First-principles data

1L-NbOI2 (NbOI2-type), strain +1% biaxial, cell's pair of metals displaced oppositely, in-plane cell taken from the polar phase by r²SCAN+rVV10 (remark: not checked against measurements) -> ΔE relative to the polar phase 6.45 meV per 8-atom cell
monolayer of NbOI2-type NbOClBr (Cl and Br on alternate bridges, with the metals paired across Cl), in a form with the cell's two metals shifted opposite ways, on the polar form's lattice by DFT-PBEsol (remark: not checked against measurements) -> ΔE relative to the polar phase 7.49 meV per 8-atom cell
sheet of NbOI2-type NbOFCl, F side up and Cl side down, paraelectric reference structure, own optimized lattice constants by DFT (LDA) (remark: not checked against measurements; it has no polar well) -> ΔE relative to the polar phase -0.01 meV per 8-atom cell
an NbOI2-type monolayer of NbOCl2, at +4% strain along the halogen-bridged axis with the other axis held, in a form with no polar shift, on the polar form's lattice by DFT (LDA) (remark: not checked against measurements) -> ΔE relative to the polar phase 1.5 meV per 8-atom cell
sheet of NbOI2-type NbOClI, Cl side up and I side down, paraelectric reference structure, own optimized lattice constants by r²SCAN+rVV10 (remark: not checked against measurements) -> ΔE relative to the polar phase 11.30 meV per 8-atom cell